Computed values

formula	case	method	remark	result
Be/Ti co-substituted wurtzite AlN with cation-site fractions of 8.33% Be and 8.33% Ti	stress-free, one quasi-random Al40Be4Ti4N48 cell, single domain	LDA	not checked against measurements	stress-form piezoelectric constant (e33) 1.97 C m⁻²; stress-form piezoelectric constant (e31) -0.61 C m⁻²; stress-form piezoelectric constant (e15) -0.27 C m⁻²; thin-film piezoelectric stress constant e31,f (clamped) -1.39 C m⁻²
180° domain wall of (010) orientation in HfO₂ in its polar orthorhombic Pca2_1 structure	with the tetragonal pattern reversed and the polar layers in register, which is locally Pbca, at -2% biaxial strain across the polar axis	PBEsol	not checked against measurements	change in polarization across the wall, with oxygen crossing the cation plane 133.5 μC/cm²
Pca2₁ ZrO₂ with 3.12% Ba on cation sites, compensated by vacancies on 1.56% of O sites	(111) film at -2% biaxial strain, one quasi-random Zr31BaO63 cell, uniform polarization reversal with the polar and spacer layers swapping roles	r2SCAN+rVV10	not checked against measurements	transition-state energy for polarization switching, relative to the initial polar state 47.3 meV per formula unit; energy difference between the reversed and initial states at fixed dopant positions 42.6 meV per formula unit; half the switched polarization along c 50.8 μC/cm²; spontaneous polarisation normal to the film surface, Ps,⊥ 30.3 μC/cm²
wz-Al₀.₇₅Sc₀.₂₅N alloyed with P at an anion fraction of 2.08%	stress-free, one quasi-random Al36Sc12PN47 cell	HSE06	the same calculation in r2SCAN+rVV10 missed its lab check	high-frequency dielectric constant perpendicular to the c axis 4.69; optical dielectric constant along the c-axis 4.93
an O vacancy near the interface of Al2O3 on GaN(0001)	1.1 Å into the amorphous Al2O3 from interface 1, the Ga face, (0001), of GaN against Al2O3, at a site bonded to 2 Al + 1 Ga	TASK	one site in one model; shallow levels aren't counted; includes a wider rearrangement of the stack; a lower structure may be missing	stable charge state at the VBM of GaN 2 e; stable charge state at the CBM of GaN 0.00 e
reaction NiCl2* + SiCl3* → NiCl* + SiCl4* on Ni-terminated δ-Ni2Si(100) (axes b < a < c)	-	optB88-vdW//rev-vdW-DF2	the same calculation in rev-vdW-DF2 missed its lab check; further bonds break past the saddle	activation barrier from reactants adsorbed at infinite separation 1.04 eV
an N vacancy near the interface of Si3N4 on the polar faces of Al0.25Ga0.75N	3.4 Å into the amorphous Si3N4 from interface 1, the metal face, (0001), of Al0.25Ga0.75N against Si3N4, total charge +2, reaction: H in the N vacancy → the vacancy + H on a nearby anion	r2SCAN	one path at one site in one model; only H's modes are counted; not checked against measurements	vibrational zero-point term in the forward activation barrier for ¹H -0.070 eV; ΔZPE of the forward barrier for D -0.049 eV; ΔE_ZPE,rev (H) -0.193 eV; ΔZPE‡_rev (D) -0.136 eV; ZPE(final state) − ZPE(initial state), H isotope 0.123 eV; reaction-energy shift from zero-point motion for ²H 0.087 eV
amorphous Si₃N₄ slab terminated by NH₂ (4.3 nm⁻²) and NH (4.3 nm⁻²)	F atom (bonded to Cl; accepting an H bond from N; one of 3 alike) of intact adsorbed ClF3, coverage 0.86 per nm²	r2SCAN on r2SCAN+rVV10 geometries	one small patch, and a learned potential made the glass; the surface is metastable, as it has a lower form; at best metastable, as a reacted form is lower; less sure, as electrons probably drifted into a level that the hole pulls down	Bader atomic charge q(F) in the core-hole final state, hole charge counted 0.05 e; number of electrons gained by the adsorbate on core-hole formation from Bader analysis, which overestimates the charge transfer 0.34
initially bare CoSi2(111), ending in a Si-Co-Si trilayer, after adsorbing 3.6 H per nm²	1.10 nm² cell	r2SCAN+rVV10	from a provisional projection	pre-modification mean ICOHP of the back bonds to Si that survive, at surface Co that becomes bonded to 1 added H -2.06 eV; final-state average ICOHP of the unbroken back bonds to Si of surface Co atoms having 1 added H neighbors -1.86 eV
the gas-phase ligand exchange MoH2Cp2 + Al(C2H5)3 → MoH(C2H5)Cp2 + AlH(C2H5)2	-	transition-state theory with Eckart tunneling on PW6B95-D3(BJ)//ωB97X-D3(BJ)	not checked against measurements	log₁₀ of the second-order rate constant (cm³ molecule⁻¹ s⁻¹) in the infinite-pressure limit at 100 °C -33.6; log₁₀ of the second-order rate constant (cm³ molecule⁻¹ s⁻¹) in the infinite-pressure limit at 200 °C -29.9; log₁₀ of the second-order rate constant (cm³ molecule⁻¹ s⁻¹) in the infinite-pressure limit at 300 °C -27.5; log₁₀ of the second-order rate constant (cm³ molecule⁻¹ s⁻¹) in the infinite-pressure limit at 400 °C -25.7
clean (110) facet of Mo	reaction Mo(NtBu)2(NMe2)2 → Mo(NtBu)(NMe2)2* + NtBu* (Mo(NtBu)2(NMe2)2 = bis(tert-butylimido)bis(dimethylamido)molybdenum) at a full inhibitor layer of acetic acid (bound by AcOH → C2H3O* + O* + ½ H2; 3.9 per nm²), 1.54 nm² cell	optB88-vdW//r2SCAN+rVV10	not checked against measurements; an unconfirmed saddle; the inhibitors move aside, over an unknown barrier	ETS − E(separated reactants) 0.46 eV; activation barrier from the adsorbed state 1.68 eV; TS energy on the inhibited surface relative to that on the uninhibited surface, each at its best site 4.68 eV
amorphous gallium-zinc oxide (1:5 Ga:Zn)	O atom (neighbours Zn at 1.84 Å (which has 3 O), Zn at 1.89 Å (4 O), Zn at 1.94 Å (4 O); 2.89 Å from the defect) at an O vacancy (charge 0; the missing O was bonded to 1 Ga and 2 Zn; nearest metals Ga at 1.6 Å, Zn at 1.7 Å, Zn at 2.4 Å, Zn at 2.8 Å and Zn at 2.8 Å)	HSE06 on r2SCAN geometries	such values missed their lab check; a learned potential made the glass	¹⁷O quadrupolar coupling constant C_Q 4.26 MHz; asymmetry ηQ of the quadrupole coupling tensor 0.36
wurtzite GaN with Dy on 33.3% of the cation sites	stress-free, one quasi-random Ga32Dy16N48 cell	r2SCAN+rVV10	-	mean Born effective charge of gallium at right angles to the c axis 2.73 e; average Born effective charge of Ga along the c axis 2.80 e; mean Born effective charge of dysprosium at right angles to the c axis 3.10 e; average Born effective charge of Dy along the c axis 3.39 e; mean Born effective charge of nitrogen at right angles to the c axis -2.85 e; average Born effective charge of N along the c axis -2.99 e
bare TiN(100)	reaction HexSH → C6H13S* + H* (by S-H scission, with the H going to the surface's N; HexSH = hexanethiol), 1.16 nm² cell	r2SCAN+rVV10	-	length of the new H-N bond in the product 1.05 Å
hydroxylated (1̄11) face of monoclinic-phase ZrO₂ bearing 4.5 bridging OH groups per square nanometer	surface O atom (bonded to Zr, and to Zr of the adsorbate; accepting an H bond from O; 0.4 Å above the adsorbate-free surface's top heavy atom) beside the adsorbed product of the step O-H* + Zr(NMe2)4 → O-Zr(NMe2)3* + HNMe2, coverage 0.75 per nm²	HSE06 ΔSCF on r2SCAN+rVV10 geometries	its lab check passed, but had no case like this; the product may have lower forms	EB(O 1s) (adsorbate-free surface E_vac = 0, calibrated to one experimental line) 534.38 eV; binding energy offset of the oxygen 1s photoemission peak from the substrate's own peak -0.25 eV
dried amorphous SiO₂ with strained, exposed Si sites, 1.4 free OH/nm² and adsorbed CF₄	coverage 0.69 per nm², intact	RPBE-D3//r2SCAN+rVV10	the same calculation in r2SCAN+rVV10 missed its lab check; one small patch, and a learned potential made the glass; the surface is metastable, as it has a lower form	binding energy to the surface (negative if bound) -0.17 eV
dissociation of adsorbed SiH₃Cl into adsorbed SiH₃ and Cl on the Si/Ti-terminated Ti₅Si₃(0001) surface	-	harmonic transition-state theory on optB88-vdW//rev-vdW-DF2	the same calculation in rev-vdW-DF2 missed its lab check on barriers; the program warned about an electronic state; an earlier saddle may be higher; it probably has a faster way to split; no saddle, and the path may rise further	log10(k1/s⁻¹), forward step, T = 200 °C 12.7; log10(k1/s⁻¹), forward step, T = 300 °C 12.8; log10(k1/s⁻¹), forward step, T = 400 °C 12.8; log10 of the reverse rate constant in s⁻¹ at 300 °C, per site at unit coverages -0.1; log10 γ at 300 °C, γ = reaction probability per gas-surface collision 0.0
the aqueous equilibrium [In(H2O)6]³⁺ + NH2OH ⇌ [In(NH2OH)(H2O)5]³⁺ + H2O	ligand, in any protonation state: hydroxylamine	r2SCAN-D4/SMD//B3LYP-D4 with no outer waters	the same calculation in ωB97M-V/SMD missed its lab check; the method's mean absolute error on like measurements is 8.8 log units	binding constant expressed as log10 K at 25 °C 4.3
hafnium-doped wurtzite Zn₀.₆₇Mg₀.₃₃O (2.08% of the cation sites) with 2.08% compensating cation vacancies	stress-free, one quasi-random Zn30Mg16HfO48 cell	PBEsol	the same calculation in HSE06 missed its lab check	calculated energy band gap (counting any defect levels) 1.29 eV
threefold-coordinated In atom (two P neighbors, one O neighbor, one dangling bond) near the Al₂O₃/In-terminated InP(001) interface	0.4 Å into the InP from interface 1, the upper cation-terminated (001) face of InP against Al2O3, Fermi level at the VBM of InP, against H2 molecules	r2SCAN	one site in one model; includes a wider rearrangement of the stack; not checked against measurements	ΔEf (q = +1) from the H-terminated site -0.52 eV
two-atom system of uncharged Mn and Pt in free space	lowest electronic state found, relative to the separate atoms	scalar-relativistic PBE0	not checked against measurements	potential energy of interaction with the atoms 0.3 Å apart 10693.2 eV; potential energy of interaction with the atoms 0.35 Å apart 7094.0 eV; potential energy of interaction with the atoms 0.4 Å apart 4810.6 eV; potential energy of interaction with the atoms 0.45 Å apart 3368.4 eV; potential energy of interaction with the atoms 0.5 Å apart 2425.7 eV; potential energy of interaction with the atoms 0.6 Å apart 1318.0 eV
hydrogen-containing amorphous carbon (36 at.% H, cell formula C₉₆H₅₄)	reaction C=C + HF → C(F)-CH of one molecule with one C=C bond, at one 1.34 Å bond picked as typical, with the attacked C bonded to 3 C, and the double bond's other C to 1 H and 2 C at angles of 118° and 118° to the bond, in the product	r2SCAN+rVV10	the glass is a bond-switching model	distance from the attacked C to the double bond's other C 1.50 Å; C–F distance (attacked atom to the molecule's F) 1.43 Å; d(F_molecule–H_transferred) 2.43 Å; distance from the double bond's other C to the transferred H 1.08 Å
amorphous InGaZnO₄ (a-InGaZnO₄)	Zn atom (bonded to 5 O; 3.97 Å from the defect) at interstitial H (charge -1; as a hydroxyl; nearest metals Ga at 2.3 Å, Ga at 2.4 Å, Zn at 2.4 Å, In at 2.6 Å and Zn at 2.7 Å)	r2SCAN	such values missed their lab check; a learned potential made the glass; it may ionize in a larger cell; metals trap two of the electrons, and in HSE06 such forms are almost never as stable as charge +1; includes a lasting rearrangement of the glass; the sign means little, as η is near 1	⁶⁷Zn quadrupolar coupling constant C_Q -11.9 MHz; asymmetry ηQ of the quadrupole coupling tensor 0.92
gas-phase dissociative electron attachment e⁻ + SnCl2(NMe2)2 → SnCl(NMe2)2 + Cl⁻	-	r2SCAN-D4//ωB97X-D3(BJ)	not checked against measurements	thermodynamic threshold (T = 0 K) -0.15 eV
gas-phase ion-pair formation e⁻ + ZnCl(Me-amd) → ZnCl⁻ + Me-amd⁺ (rearranged) + e⁻	Me-amd: N,N'-dimethylacetamidinato	ωB97M-V//ωB97X-D3(BJ)	not checked against measurements	thermodynamic threshold (T = 0 K) 9.72 eV
the gas-phase dissociation SiF2(NEtMe) → SiF(NEtMe) + F	-	B2GP-PLYP-D3(BJ)//ωB97X-D3(BJ)	not checked against measurements	bond dissociation energy at 0 K 4.48 eV
Zn/Si co-substituted wurtzite AlN with cation-site fractions of 8.33% Zn and 8.33% Si	(0001) film at 0% biaxial strain, one quasi-random Al40Zn4Si4N48 cell	r2SCAN+rVV10	-	mean qB(Al) 2.50 e; mean qB(Zn) 1.10 e; mean qB(Si) 3.14 e; mean qB(N) -2.44 e
3C-SiC:Sb (F-43m, [Sb] = 1.8×10²¹ cm⁻³, 3.7% of C sites)	periodic array of neutral dopants, at the undoped r2SCAN lattice, no spin-orbit coupling	r2SCAN	not checked against measurements	free-electron-to-donor ratio n/ND 1
amorphous indium-zinc oxide (2:1 In:Zn)	Zn atom (neighbours O at 1.90, 1.92 and 2.00 Å; H at 1.76 Å; nearest metal Zn at 3.13 Å; 1.76 Å from the defect) at an O vacancy holding one H (charge +1; as H on metal; the missing O was bonded to 3 In and 1 Zn; nearest metals Zn at 2.2 Å, In at 2.2 Å, In at 2.3 Å, In at 2.3 Å and Zn at 3.4 Å)	HSE06 ΔSCF on r2SCAN geometries	not checked against measurements; a learned potential made the glass; without the cell's charged background, about 0.2 eV higher per unit of positive charge	XPS chemical shift ΔEb of the Zn 2p level relative to its mean in the defect-free film 0.20 eV
Si–O bond-breaking reaction in H₃PO₄-assisted aqueous hydrolysis of a low-k organosilicate, modeled by the Si(CH₃)₂(OH)-OSi(OH)₃ cluster	3 further explicit waters, etchant at 1 mol/L, an alternative to the lowest path found, direct path with no adduct	ωB97M-V/SMD//B3LYP-D4	this method missed its lab check	Gibbs energy of activation at 25 °C taken as the largest increase from the reactants or any preceding minimum 105.7 kJ mol⁻¹
initially bare GaN(101̄0) surface at HCl coverage of 2.0 nm⁻²	0.99 nm² cell	rev-vdW-DF2//r2SCAN+rVV10	-	vacuum level offset between the modified and unmodified surfaces (modified minus unmodified), referenced to the bulk-like region of the slab 0.74 eV
Al(N(CH₃)₂)2Cl/NiAl(110) (Al/Ni termination)	-	r2SCAN+rVV10//rev-vdW-DF2	the same calculation in rev-vdW-DF2 missed its lab check	ΔE_ads (negative for stable adsorption) -2.87 eV; ΔE_form, energy zero set by solid Al and CH₄, NH₃, HCl and H₂ gases -0.23 eV